DFT results

| formula | case | method | remark | result |
|---|---|---|---|---|
| hexafluoroacetylacetone (enol) adsorbed on bare cubic TaN(100), distorted | coverage 0.65 per nm², intact | r2SCAN+rVV10 | this method missed its lab check; the thin slab distorts; the surface is metastable, as it has a lower form | adsorption energy, defined as E(adsorbate/surface) − E(surface) − E(free adsorbate) -4.28 eV |
| atomic N adsorbed on fluorinated wurtzite ZnO(10-10), with 11.9 F per nm² | coverage 0.75 per nm² | HSE06-D3//r2SCAN+rVV10 | not checked against measurements; the surface is metastable, as it has a lower form; a bond of the surface opens | adsorption energy, defined as E(adsorbate/surface) − E(surface) − E(free adsorbate) -1.63 eV; adsorption energy with respect to 1/2 N<sub>2</sub>(g) 3.27 eV |
| CH<sub>3</sub>F adsorption complex on an isolated two-dimensional MoS<sub>2</sub> single layer | coverage 0.72 per nm², intact | ωB97M-V//r2SCAN+rVV10 | not checked against measurements | adsorption energy, defined as E(adsorbate/surface) − E(surface) − E(free adsorbate) -0.21 eV |
| ZrCl4 adsorbed on bare hexagonal La2O3(0001) | coverage 0.83 per nm², intact | RPBE-D3//r2SCAN+rVV10 | not checked against measurements | adsorption energy, defined as E(adsorbate/surface) − E(surface) − E(free adsorbate) -2.19 eV |
| BH<sub>2</sub>F(ads) on Mo(321) | - | r2SCAN+rVV10//rev-vdW-DF2 | the same calculation in rev-vdW-DF2 missed its lab check | energy of adsorption (negative = exothermic) -2.23 eV; ΔE<sub>f</sub> (vs. BH<sub>3</sub>(g), HF(g), H<sub>2</sub>(g)) -3.65 eV |
| aniline adsorbed on α-cristobalite SiO2(101) with 4.9 single silanols per nm² | coverage 0.61 per nm², intact | CCSD(T)-corrected RPA+rSE//r2SCAN+rVV10 | this method missed its lab check | adsorption energy, defined as E(adsorbate/surface) − E(surface) − E(free adsorbate) -0.79 eV |
| atomic F adsorbed on bare RuO2(110) | coverage 0.85 per nm² | r2SCAN+rVV10 | this method missed its lab check; the slab's magnetism is unchecked; the slab's magnetism is probably much exaggerated | adsorption energy, defined as E(adsorbate/surface) − E(surface) − E(free adsorbate) -4.04 eV; adsorption energy with respect to 1/2 F<sub>2</sub>(g) -3.18 eV |
| Mo(NtBu)2(NMe2)2 adsorbed on hydroxylated monoclinic HfO2(-111), with 2.3 terminal OH and 2.3 bridging OH per nm² | coverage 0.57 per nm², intact | ωB97M-V//r2SCAN+rVV10 | not checked against measurements | adsorption energy, defined as E(adsorbate/surface) − E(surface) − E(free adsorbate) -2.42 eV |
| H<sub>2</sub> on CH<sub>2</sub>CHCH<sub>2</sub>-precovered Ir(111) (2.9 CH<sub>2</sub>CHCH<sub>2</sub>/nm²) | 1.03 nm² cell | r2SCAN+rVV10//rev-vdW-DF2 | the same calculation in rev-vdW-DF2 missed its lab check on clean surfaces | energy of adsorption (negative = exothermic) -0.11 eV; change in adsorption energy relative to the clean surface (positive = weaker binding) -0.06 eV |
| Hacac* on Pt(111) | Hacac: acetylacetone (enol) | optB88-vdW//rev-vdW-DF2 | the same calculation in rev-vdW-DF2 missed its lab check | energy of adsorption (negative = exothermic) -1.22 eV; ΔE<sub>f</sub> (vs. CH<sub>4</sub>(g), H<sub>2</sub>O(g), H<sub>2</sub>(g)) 4.01 eV |
| BH<sub>2</sub>N(C(CH<sub>3</sub>)(NCH<sub>3</sub>))(CH<sub>3</sub>) adsorbate on the Co(0001) slab | - | optB88-vdW//rev-vdW-DF2 | the same calculation in rev-vdW-DF2 missed its lab check | energy of adsorption (negative = exothermic) -2.33 eV; formation energy relative to BH<sub>3</sub>(g), NH<sub>3</sub>(g), CH<sub>4</sub>(g) and H<sub>2</sub>(g) 0.75 eV |
| VCl<sub>4</sub> on unpassivated, bare Cu(111) | coverage 1.14 per nm², intact | rev-vdW-DF2 | the same calculation in r2SCAN+rVV10 missed its lab check | adsorption energy, defined as E(adsorbate/surface) − E(surface) − E(free adsorbate) -1.63 eV |
| CH3CH2CH2CH3 adsorbed on Ni(111) | - | rev-vdW-DF2 | this method missed its lab check | energy of adsorption (negative = exothermic) -0.46 eV; formation energy with CH<sub>4</sub>(g) and H<sub>2</sub>(g) as reference states 1.49 eV |
| SiH2I2 adsorbed on bare InP(110) | coverage 0.68 per nm², intact | ωB97M-V//r2SCAN+rVV10 | the same calculation in r2SCAN+rVV10 missed its lab check; at best metastable, as a reacted form is lower in r2SCAN+rVV10 | adsorption energy, defined as E(adsorbate/surface) − E(surface) − E(free adsorbate) -1.04 eV |
| WCl<sub>5</sub> on clean CoSi<sub>2</sub>(111) with a Si-Co-Si trilayer termination | coverage 0.91 per nm², intact | r2SCAN+rVV10 | not checked against measurements; at best metastable, as a reacted form is lower in r2SCAN+rVV10 | adsorption energy, defined as E(adsorbate/surface) − E(surface) − E(free adsorbate) -2.41 eV |
| (CH3)2NH adsorbed on the clean Rh(111) surface | coverage 1.01 per nm², intact | r2SCAN+rVV10 | this method missed its lab check | adsorption energy, defined as E(adsorbate/surface) − E(surface) − E(free adsorbate) -1.61 eV |
| CH<sub>3</sub>CH(CH<sub>3</sub>)OH on the Si/Ti-terminated C54 TiSi<sub>2</sub>(131) surface (a < b < c setting) | - | optB88-vdW//rev-vdW-DF2 | the same calculation in rev-vdW-DF2 missed its lab check | energy of adsorption (negative = exothermic) -1.55 eV; ΔE<sub>f</sub> (vs. CH<sub>4</sub>(g), H<sub>2</sub>O(g), H<sub>2</sub>(g)) 0.57 eV |
| HCl adsorbed on the clean, buckled-dimer Ge(100)-p(2×2) surface | coverage 0.78 per nm², intact | ωB97M-V//r2SCAN+rVV10 | the same calculation in r2SCAN+rVV10 missed its lab check; at best metastable, as a reacted form is lower in r2SCAN+rVV10 | adsorption energy, defined as E(adsorbate/surface) − E(surface) − E(free adsorbate) -0.35 eV |
| Si(OEt)4 adsorbed on hydroxylated α-Al2O3(0001), with 15.3 bridging OH per nm² | coverage 0.73 per nm², intact | rev-vdW-DF2//r2SCAN+rVV10 | not checked against measurements | adsorption energy, defined as E(adsorbate/surface) − E(surface) − E(free adsorbate) -0.99 eV |
| Al(CH3CH(CH2)CH3)2Cl adsorbed on Al/Sc-terminated Al3Sc(111) | - | RPBE//rev-vdW-DF2 | the same calculation in rev-vdW-DF2 missed its lab check | energy of adsorption (negative = exothermic) -0.29 eV; formation energy ΔE<sub>f</sub> with respect to solid aluminum and gaseous CH<sub>4</sub>, HCl and H<sub>2</sub> 4.95 eV |
| atomic O adsorbed on GaAs(110), with one OH on each top Ga and one H on each top As | coverage 0.74 per nm² | RPBE-D3//r2SCAN+rVV10 | not checked against measurements; the surface is metastable, as it has a lower form; at best metastable, as a reacted form is lower in r2SCAN+rVV10; a bond of the surface opens | adsorption energy, defined as E(adsorbate/surface) − E(surface) − E(free adsorbate) -4.16 eV; adsorption energy with respect to 1/2 O<sub>2</sub>(g) -1.27 eV |
| RuCp2 adsorbed on Ru(0001) | - | optB88-vdW//rev-vdW-DF2 | the same calculation in rev-vdW-DF2 missed its lab check | energy of adsorption (negative = exothermic) -1.08 eV; E<sub>f</sub> [reference phases: Ru(s), CH<sub>4</sub>(g), H<sub>2</sub>(g)] 10.89 eV |
| H2O adsorbed on bare MgO(100) | coverage 0.71 per nm², intact | HSE06-D3//r2SCAN+rVV10 | - | adsorption energy, defined as E(adsorbate/surface) − E(surface) − E(free adsorbate) -0.64 eV |
| SiH3(NEt2) adsorbed on Si(100)-(2×1), with one OH and one H on each dimer, and every OH on the same side of the row | coverage 0.85 per nm², intact | RPBE-D3//r2SCAN+rVV10 | not checked against measurements | adsorption energy, defined as E(adsorbate/surface) − E(surface) − E(free adsorbate) -0.62 eV |